Computed values

Sr8MnFe7O24 (space group Pm-3m) was studied in r2SCAN+U, where its net magnetization equals 0.78 μ_B/atom. Within r2SCAN+rVV10, trigonal La2TeS2 (space group P-3m1, No. 164) is found to have an effective mass of electrons in the (001) plane of 0.61 m0 and an electron mass parallel to the c-axis of 0.88 m0. triclinic C11H14ClNO (space group P-1, No. 2) was studied in r2SCAN+rVV10, where its 2p orbital population per C atom (occupied states) equals 2.8, its band center ε_2p − E_VBM of occupied C states equals -4.40 eV, its 1s orbital population per H atom (occupied states) equals 0.7, its band center ε_1s − E_VBM of occupied H states equals -4.89 eV, its 2p orbital population per O atom (occupied states) equals 4.7 and its band center ε_2p − E_VBM of occupied O states equals -2.40 eV. Within r2SCAN+rVV10, orthorhombic PuCdCsSe3 (space group Cmcm, No. 63) is found to have a volume per atom of 32.0 Å³/atom. Within r2SCAN meta-GGA, monoclinic Sc2BaF8 (space group C2/m, No. 12) is found to have a 5p orbital population per Ba atom (occupied states) of 5.9, a band center ε_5p − E_VBM of occupied Ba states of -8.42 eV, a 3d orbital population per Sc atom (occupied states) of 1.0, a band center ε_3d − E_VBM of occupied Sc states of -2.60 eV, a 2p orbital population per F atom (occupied states) of 5.6 and a band center ε_2p − E_VBM of occupied F states of -1.79 eV. Within r2SCAN+rVV10, Pt3Se4 (space group R-3m) is found to have a density of states at the Fermi level of 0.31 per eV per atom. Within r2SCAN meta-GGA, tetragonal In2AsSe (space group P4/mmm, No. 123) is found to have an elastic stiffness constant C11 of 115 GPa, an elastic stiffness constant C12 of 49.2 GPa, an elastic stiffness constant C13 of 34.2 GPa, an elastic stiffness constant C33 of 139 GPa, an elastic stiffness constant C44 of 33.7 GPa and an elastic stiffness constant C66 of 43.7 GPa. Within r2SCAN meta-GGA, rhombohedral ZnAu2NiSc4 (space group R-3m, No. 166) is found to have an elastic stiffness constant C11 of 168 GPa, an elastic stiffness constant C12 of 85.2 GPa, an elastic stiffness constant C13 of 68.0 GPa, an elastic stiffness constant C33 of 186 GPa, an elastic stiffness constant C44 of 36.8 GPa and an elastic stiffness constant C14 of -8.2 GPa. Within r2SCAN meta-GGA, tetragonal ZnMn2CrN (space group P4/mmm, No. 123) is found to have a plasma energy ħω_p of 2.02 eV, a vF,rms of 3.39 ×10⁵ m/s, a ρ0 × λ of 42.6 ×10⁻¹⁶ Ω m², a lowest plasma frequency ωp of 1.80 eV, a ħω_p (max) of 2.39 eV and a ρ0λ along the best axis of 32.3 ×10⁻¹⁶ Ω m². orthorhombic Ga5RhSc6 (space group Cmmm, No. 65) was studied in r2SCAN meta-GGA, where its modulus of rigidity (G) equals 38.5 GPa, its Young's modulus of elasticity equals 101 GPa, its negative ratio of transverse to axial strain equals 0.32, its density ρ equals 5.45 g/cm³, its bulk modulus equals 92.1 GPa and its universal elastic anisotropy index equals 2.5. tetragonal Au4ZrSc (space group P4/mmm, No. 123) was studied in r2SCAN meta-GGA, where its 450 nm reflectance equals 50 %, its 550 nm reflectance equals 50 %, its 633 nm reflectance equals 49 % and its 650 nm reflectance equals 49 %. Within r2SCAN meta-GGA, tetragonal Mg2YLa9 (space group P4/mmm, No. 123) is found to have a net magnetization of 0.00 μ_B/atom. Within r2SCAN meta-GGA, monoclinic Sn6Co3Fe2Mn (space group P2/m, No. 10) is found to have a 5s orbital population per Sn atom (occupied states) of 1.5, a normalized first moment of the occupied Sn 5s projected density of states about EF of -8.01 eV, a 5p orbital population per Sn atom (occupied states) of 2.8 and a normalized first moment of the occupied Sn 5p projected density of states about EF of -3.68 eV. monoclinic C13H17BCl2N2 (space group Cc, No. 9) was studied in HSE06 hybrid DFT, where its theoretical min. direct gap equals 4.95 eV and its theoretical Eg^SOC equals 4.94 eV. Within r2SCAN meta-GGA, tetragonal Ga4In3AgSr2 (space group P-4m2, No. 115) is found to have a 4s orbital population per Ga atom (occupied states) of 1.2, a normalized first moment of the occupied Ga 4s projected density of states about EF of -6.32 eV, a 4p orbital population per Ga atom (occupied states) of 2.4 and a normalized first moment of the occupied Ga 4p projected density of states about EF of -2.81 eV. Within r2SCAN meta-GGA, CuAu3Al2 (space group C2/m) is found to have a C_abs/V of a small sphere in water (400–700 nm) of 15 μm²/μm³ and a C_abs/V of a small sphere in water (700–1350 nm) of 4.0 μm²/μm³. Within r2SCAN+rVV10, orthorhombic ordered LaSb0.25As0.75 (space group Pmmm, No. 47) is found to have an elastic stiffness constant C11 of 119 GPa, an elastic stiffness constant C12 of 21.6 GPa, an elastic stiffness constant C13 of 60.7 GPa, an elastic stiffness constant C22 of 157 GPa, an elastic stiffness constant C23 of 21.6 GPa and an elastic stiffness constant C33 of 120 GPa. Within r2SCAN meta-GGA, HoNi4B (space group P6/mmm) is found to have an average Ho Bader charge of 1.60 e, an average Ni Bader charge of -0.32 e and an average B Bader charge of -0.32 e. Within r2SCAN+rVV10, orthorhombic Cd3Tb2Ba4S10 (space group Cmc2_1, No. 36) is found to have a modulus of rigidity (G) of 24.9 GPa, a Young's modulus of elasticity of 64.4 GPa, a negative ratio of transverse to axial strain of 0.30, a density ρ of 5.11 g/cm³, a bulk modulus of 52.0 GPa and a universal elastic anisotropy index of 0.38. cubic GaIn8Pd3 (space group Pm-3m, No. 221) was studied in r2SCAN meta-GGA, where its density of states at the Fermi level equals 0.36 per eV per atom. tetragonal Ag2Ba2SeSF2 (space group P4mm, No. 99) was studied in r2SCAN meta-GGA, where its average Bader volume per Ag atom equals 19.6 Å^3, its average Bader volume per Ba atom equals 24.5 Å^3, its average Bader volume per Se atom equals 29.9 Å^3, its average Bader volume per S atom equals 26.7 Å^3 and its average Bader volume per F atom equals 14.8 Å^3. Within r2SCAN+U, Tl2NiCl3F (space group Immm) is found to have a me* of 14.00 m0. rhombohedral Ca2NCl (space group R-3m, No. 166) was studied in r2SCAN meta-GGA, where its electron DOS effective mass equals 1.4 m0, its NC (300 K) equals 4.3e+19 cm⁻³, its energy of the next conduction band above the lowest one equals 1.75 eV, its hole effective mass mh* equals 5.6 m0, its hole DOS effective mass equals 22 m0 and its valence band effective density of states Nv at 300 K equals 2.6e+21 cm⁻³. hexagonal PdBaSb (space group P6_3/mmc, No. 194) was studied in r2SCAN+rVV10, where its E_f equals -1.02 eV per atom.